Zn5Mg2O7 (Imm2) (Imm2 order with 48% unlike pairs) was studied in vdW-DF, where its energy difference ΔE with respect to the Imm2 arrangement having 29% dissimilar-atom pairs equals -6.193 meV/atom.